Computed values

crystal  symmetry  system  functional  remark  result
monoclinic calcium orthogermanate (Ca2GeO4)  P21/c  in the Ca2SiO4 lattice  DFT-PBEsol  -  mean distance to the nearest neighbour 1.895 Å; mean distance from the Ge site to its 4 nearest neighbours 1.754 Å
monoclinic TaTiSiGe  Pm  in the ZrTiSiGe lattice  DFT-PBEsol  -  mean distance to the nearest neighbour 2.581 Å; mean distance from the Ta site to its 7 nearest neighbours 2.733 Å
trigonal Ca2BiCl  P3m1  in the Ca2SbCl lattice  DFT-PBEsol  -  mean distance to the nearest neighbour 2.857 Å; mean distance from the Bi site to its 6 nearest neighbours 3.081 Å
tetragonal BaPbSn2O6  P4/mmm  under +2.4% shear between [110] and [001]  DFT-PBEsol  -  mean distance to the nearest neighbour 2.208 Å; shortest distance from Pb to its first shell of neighbours 2.847 Å; longest distance from Pb to its first shell of neighbours 2.914 Å
tetragonal Ni3O4  I41/amd  in the Mn3O4 lattice  DFT-PBEsol  doubtful  mean distance to the nearest neighbour 1.946 Å; mean distance from the Ni site to its 4 nearest neighbours 1.959 Å
M'-YTaO4  P2/c  +1.6% uniaxial strain along [100], other dimensions held  DFT-PBE  -  mean distance to the nearest neighbour 1.998 Å; shortest distance from O to its first shell of neighbours 1.892 Å; longest distance from O to its first shell of neighbours 2.009 Å
tetragonal HgBiAlTe4  I-4  in the HgInAlTe4 lattice  DFT-PBEsol  -  mean distance to the nearest neighbour 2.715 Å; mean distance from the Bi site to its 4 nearest neighbours 3.015 Å
CdSnCl6  -  2D sheet  DFT-PBE  -  mean distance to the nearest neighbour 2.503 Å; height between the outermost atoms 2.891 Å; lattice constant a 6.615 Å; mean distance from the Sn site to its 6 nearest neighbours 2.480 Å
monoclinic hafnium titanate (HfTiO4)  Pc  biaxially strained by +1% in the (001) plane, cell otherwise fixed  DFT-PBE  -  mean distance to the nearest neighbour 1.934 Å; shortest distance from O to its first shell of neighbours 1.850 Å; longest distance from O to its first shell of neighbours 2.196 Å
RbKHgO2  I4mm  +2.4% uniaxial strain along [001], other dimensions held  DFT-PBE  -  mean distance to the nearest neighbour 2.347 Å; shortest distance from O to its first shell of neighbours 2.009 Å; longest distance from O to its first shell of neighbours 2.012 Å
HfZrO4  P-4m2  +1.5% biaxial strain in the (001) plane, other dimensions held  DFT-PBEsol  -  mean distance to the nearest neighbour 2.079 Å; shortest distance from Hf to its first shell of neighbours 2.074 Å; longest distance from Hf to its first shell of neighbours 2.074 Å
θ-aluminum oxide  -  under +3% shear between [010] and [100]  DFT (LDA)  -  mean distance to the nearest neighbour 1.782 Å; shortest distance from O to its first shell of neighbours 1.753 Å; longest distance from O to its first shell of neighbours 1.994 Å
orthorhombic Ir3Co5  Fmm2  biaxially strained by -3.6% in the (100) plane, cell otherwise fixed  DFT-PBEsol  -  mean distance to the nearest neighbour 2.438 Å; shortest distance from Ir to its first shell of neighbours 2.423 Å; longest distance from Ir to its first shell of neighbours 2.600 Å
GeSnI4  -  2D sheet  DFT-PBE  -  mean distance to the nearest neighbour 3.078 Å; height between the outermost atoms 3.654 Å; lattice constant a 4.422 Å; lattice constant b 7.732 Å; mean distance from the Ge site to its 6 nearest neighbours 3.055 Å
rhombohedral LaYAlGaO6  R3  biaxially strained by +3% in the (0001) plane, cell otherwise fixed  DFT-PBE  -  mean distance to the nearest neighbour 2.054 Å; shortest distance from La to its first shell of neighbours 2.419 Å; longest distance from La to its first shell of neighbours 2.419 Å
Hf3S5Se  -  sheet  DFT-PBE  -  mean distance to the nearest neighbour 2.566 Å; height between the outermost atoms 3.095 Å; lattice constant a 3.676 Å; lattice constant b 19.06 Å; mean distance from the Hf site to its 6 nearest neighbours 2.580 Å
tetragonal LaBiAl2O6  I-42m  biaxially strained by +1.5% in the (001) plane, cell otherwise fixed  DFT-PBE  -  mean distance to the nearest neighbour 2.051 Å; shortest distance from Bi to its first shell of neighbours 2.484 Å; longest distance from Bi to its first shell of neighbours 2.974 Å
trigonal Ge2Ti2Te5  P-3m1  +2% axial strain along [11-20] at fixed cross-section  rev-vdW-DF2  -  mean distance to the nearest neighbour 2.823 Å; shortest distance from Ge to its first shell of neighbours 2.917 Å; longest distance from Ge to its first shell of neighbours 2.929 Å
tetragonal Ag2GaAlS4  I-4  biaxially strained by +2.4% in the (001) plane, cell otherwise fixed  DFT-PBEsol  -  mean distance to the nearest neighbour 2.362 Å; shortest distance from Ag to its first shell of neighbours 2.557 Å; longest distance from Ag to its first shell of neighbours 2.560 Å
In5Ga3Te8  C2  +2.25% shear strain between [100] and [010]  DFT (r2SCAN)  -  mean distance to the nearest neighbour 2.773 Å; shortest distance from Te to its first shell of neighbours 2.645 Å; longest distance from Te to its first shell of neighbours 3.249 Å
rhombohedral NiBrI  R3m  biaxially strained by +3% in the (0001) plane, cell otherwise fixed  PBE+D3(BJ)  -  mean distance to the nearest neighbour 2.649 Å; shortest distance from I to its first shell of neighbours 2.696 Å; longest distance from I to its first shell of neighbours 2.696 Å
tetragonal Ba2ZrPbO6  P4/mmm  +2% axial strain along [110] at fixed cross-section  DFT-PBEsol  -  mean distance to the nearest neighbour 2.288 Å; shortest distance from O to its first shell of neighbours 2.060 Å; longest distance from O to its first shell of neighbours 2.160 Å
monoclinic TiIr3O8  C2/m  +3.6% axial strain along [010] at fixed cross-section  DFT-PBEsol  -  mean distance to the nearest neighbour 1.977 Å; shortest distance from O to its first shell of neighbours 1.971 Å; longest distance from O to its first shell of neighbours 2.040 Å
rhombohedral TaSTe  R3m  in the ReSTe lattice  r2SCAN+D3(BJ)  -  mean distance to the nearest neighbour 2.547 Å; mean distance from the Ta site to its 3 nearest neighbours 2.421 Å
trigonal hafnium disulfide (HfS2)  P-3m1  in the HfSe2 lattice  PBE+D3(BJ)  -  mean distance to the nearest neighbour 2.571 Å; mean distance from the S site to its 3 nearest neighbours 2.571 Å
monoclinic sodium chromite (NaCrO2)  C2/m  under +2.25% shear between [010] and [001]  DFT (r2SCAN)  -  mean distance to the nearest neighbour 2.089 Å; shortest distance from Cr to its first shell of neighbours 2.014 Å; longest distance from Cr to its first shell of neighbours 2.018 Å
ScTi3C4  Cmmm  on the lattice of ScTi3N4  DFT-PBEsol  -  mean distance to the nearest neighbour 2.108 Å; mean distance from the C site to its 6 nearest neighbours 2.131 Å
CoRuSi2  Pmm2  on the lattice of CoNiSi2  DFT-PBE  -  mean distance to the nearest neighbour 2.285 Å; mean distance from the Ru site to its 6 nearest neighbours 2.391 Å
ZrAu  Pm-3m  on the lattice of TiAu  DFT-PBEsol  -  mean distance to the nearest neighbour 2.796 Å; mean distance from the Zr site to its 8 nearest neighbours 2.796 Å
rock-salt ytterbium monoselenide  Fm-3m  biaxially strained by +3% in the (001) plane, cell otherwise fixed  DFT-PBEsol  doubtful  mean distance to the nearest neighbour 2.897 Å; shortest distance from Yb to its first shell of neighbours 2.897 Å; longest distance from Yb to its first shell of neighbours 2.984 Å
LiPd3  Pm-3m  on the lattice of LiAu3  DFT-PBEsol  -  mean distance to the nearest neighbour 2.816 Å; mean distance from the Pd site to its 12 nearest neighbours 2.816 Å
rhombohedral Hf4NbC5  R-3m  in the Ta4NbC5 lattice  DFT-PBE  -  mean distance to the nearest neighbour 2.229 Å; mean distance from the Hf site to its 6 nearest neighbours 2.247 Å